| Compound | Symmetry | Case | Functional | Remark | Result |
|---|---|---|---|---|---|
| tetragonal ordered Ta₀.₅Nb₀.₅Ru₂Ni | I4/mmm, #139 | - | DFT (PBEsol) | - | minimum optical phonon frequency ω_min at the Γ point (imaginary modes negative) 87.15 cm^-1 |
| rock-salt GaN | Fm-3m | +1.5% biaxial strain in the (110) plane | DFT (PBEsol) | - | minimum optical phonon frequency ω_min at the Γ point (imaginary modes negative) 161.0 cm^-1 |
| 1T-PtS2 | P-3m1 | +1.5% biaxial strain in the (10-10) plane | DFT-LDA | - | minimum optical phonon frequency ω_min at the Γ point (imaginary modes negative) 291.1 cm^-1 |
| triclinic CaAuF₅ | P1̄, #2 | +0.5% (001) biaxial strain | DFT (r2SCAN) | - | minimum optical phonon frequency ω_min at the Γ point (imaginary modes negative) 68.07 cm^-1; average electronic part of the relative permittivity 2.262; directionally averaged long-wavelength refractive index 1.504 |
| rhombohedral ordered Mg₀.₄Cd₀.₄Hg₀.₂Te | R3m, #160 | - | DFT (PBEsol) | - | minimum optical phonon frequency ω_min at the Γ point (imaginary modes negative) 17.85 cm^-1 |
| orthorhombic Hf₃TiCN₃ | Immm, #71 | - | PET-MAD-S 1.6 (machine-learned potential) | - | minimum optical phonon frequency ω_min at the Γ point (imaginary modes negative) 138.4 cm^-1 |
| ZnHgTe2 | P3m1 | - | DFT (r2SCAN) | - | minimum optical phonon frequency ω_min at the Γ point (imaginary modes negative) 17.10 cm^-1 |
| alpha′-Ag₃In | - | [111] axis strained uniaxially by -0.5% | WC | doubtful: the k-mesh, or the interpolation on it, may be too coarse | minimum optical phonon frequency ω_min at the Γ point (imaginary modes negative) 101.7 cm^-1 |
| monoclinic ordered Pt₃Si₀.₅Ge₁.₅ | C2/m, #12 | +1.6% axial strain along [100] at fixed cross-section | DFT (r2SCAN) | - | minimum optical phonon frequency ω_min at the Γ point (imaginary modes negative) 43.96 cm^-1 |
| cubic Co₃Ga | Fm3̄m, #225 | - | MACE-MPA-0 (machine-learned potential) | - | minimum optical phonon frequency ω_min at the Γ point (imaginary modes negative) 145.8 cm^-1 |
| LaSbS2F2 | Pmn21 | - | SevenNet-l3i5+D3(BJ) (machine-learned potential) | - | minimum optical phonon frequency ω_min at the Γ point (imaginary modes negative) -88.81 cm^-1 |
| orthorhombic BaSrCaAs₂ | Cmc2₁, #36 | - | DFT (PBEsol) | - | minimum optical phonon frequency ω_min at the Γ point (imaginary modes negative) 53.31 cm^-1 |
| tetragonal MgAg₂SiTe₄ | I4̄2m, #121 | -2% (100) biaxial strain | DFT (r2SCAN) | - | minimum optical phonon frequency ω_min at the Γ point (imaginary modes negative) 30.22 cm^-1 |
| monoclinic In₄P₃N | Cm, #8 | - | DFT (r2SCAN) | - | minimum optical phonon frequency ω_min at the Γ point (imaginary modes negative) 50.74 cm^-1 |
| tetragonal VCo₂Zn | P4/mmm, #123 | shear strain of +3% between the [110] and [001] directions | DFT (PBEsol) | - | minimum optical phonon frequency ω_min at the Γ point (imaginary modes negative) 178.2 cm^-1 |
| rhombohedral FrKBr₂ | R3̄m, #166 | - | r2SCAN+D3(BJ) | - | minimum optical phonon frequency ω_min at the Γ point (imaginary modes negative) 54.14 cm^-1; average electronic part of the relative permittivity 2.564; directionally averaged long-wavelength refractive index 1.601; birefringence Δn (n_e − n_o) 0.014 |
| cubic Lu₃GaN | Pm3̄m, #221 | - | DFT (PBEsol) | - | minimum optical phonon frequency ω_min at the Γ point (imaginary modes negative) 103.1 cm^-1; electron-phonon coupling parameter 0.238; mean free path of electrons at room temperature 9.449 nm |
| rhombohedral SrSn₃S₄ | R3̄m, #166 | - | DFT (PBEsol) | - | minimum optical phonon frequency ω_min at the Γ point (imaginary modes negative) 34.07 cm^-1 |
| trigonal KSrRhF₆ | P312, #149 | +1.5% (112̄0) biaxial strain | DFT (PBEsol) | - | minimum optical phonon frequency ω_min at the Γ point (imaginary modes negative) -37.88 cm^-1; average electronic part of the relative permittivity 2.406; directionally averaged long-wavelength refractive index 1.551 |
| cubic TaNiSi | F4̄3m, #216 | +1% (001) biaxial strain | DFT (PBEsol) | - | minimum optical phonon frequency ω_min at the Γ point (imaginary modes negative) 231.5 cm^-1; phonon-induced electrical resistivity parallel to the basal plane at room temperature 62.25 μΩ-cm; 300 K lattice-scattering resistivity along c 59.99 μΩ-cm; electron-phonon coupling parameter 1.020; mean free path of electrons at room temperature 1.708 nm |
| monoclinic CSi₂ | C2/m, #12 | - | DFT (PBEsol) | - | minimum optical phonon frequency ω_min at the Γ point (imaginary modes negative) 173.1 cm^-1 |
| Hf3Sn | Pm-3n | - | DFT (PBEsol) | - | minimum optical phonon frequency ω_min at the Γ point (imaginary modes negative) 71.92 cm^-1 |
| orthorhombic Sr₂PdGa₃ | Pmm2, #25 | - | PET-OMAD-S (machine-learned potential) | - | minimum optical phonon frequency ω_min at the Γ point (imaginary modes negative) 69.81 cm^-1 |
| trigonal MgBe₂P₂ | P3̄m1, #164 | - | DFT (PBEsol) | - | minimum optical phonon frequency ω_min at the Γ point (imaginary modes negative) 161.3 cm^-1; mean κ_lat (T = 300 K) 15.09 W/mK; 300 K lattice thermal conductivity (LTC) transverse to the c axis 16.32 W/mK; lattice thermal conductivity in the c direction at room temperature 12.63 W/mK; isotopically pure lattice thermal conductivity κ_pure at room temperature, averaged over x, y and z 15.52 W/mK |
| cubic Fr₂AgGaF₆ | Fm3̄m, #225 | +1.5% biaxial strain in (111), no Poisson relaxation | HSE03 | - | minimum optical phonon frequency ω_min at the Γ point (imaginary modes negative) 50.15 cm^-1 |
| tetragonal LiBaScP₂ | I4̄m2, #119 | - | MACE-MPA-0 (machine-learned potential) | - | minimum optical phonon frequency ω_min at the Γ point (imaginary modes negative) 70.17 cm^-1 |
| hexagonal Zr₄AuInN₂ | P6̄m2, #187 | - | DFT (PBEsol) | - | minimum optical phonon frequency ω_min at the Γ point (imaginary modes negative) 57.42 cm^-1; phonon-induced electrical resistivity parallel to the basal plane at room temperature 42.17 μΩ-cm; 300 K lattice-scattering resistivity along c 102.7 μΩ-cm; electron-phonon coupling parameter 0.538; mean free path of electrons at room temperature 3.982 nm |
| orthorhombic Ir₅Si | Cmmm, #65 | - | DFT (r2SCAN) | - | minimum optical phonon frequency ω_min at the Γ point (imaginary modes negative) 81.81 cm^-1 |
| rock-salt lead monotelluride | - | [111] axis strained uniaxially by +3.6% | DFT (r2SCAN) | - | minimum optical phonon frequency ω_min at the Γ point (imaginary modes negative) -36.82 cm^-1 |
| tetragonal MnGaAl₂ | I4/mmm, #139 | - | DFT (r2SCAN) | - | minimum optical phonon frequency ω_min at the Γ point (imaginary modes negative) 171.5 cm^-1 |
| monoclinic RbNaMgO₂ | C2/c, #15 | -1.5% (001) biaxial strain | DFT (PBEsol) | - | minimum optical phonon frequency ω_min at the Γ point (imaginary modes negative) 58.99 cm^-1; average electronic part of the relative permittivity 3.109; directionally averaged long-wavelength refractive index 1.763 |
| trigonal Ti₂SiMoC₄ | P3m1, #156 | - | DFT (r2SCAN) | - | minimum optical phonon frequency ω_min at the Γ point (imaginary modes negative) 79.41 cm^-1 |